{"formula": "KCl2F", "sg": "#160", "xc": "DFT-HSE06", "net moment [μB per atom]": 0.00}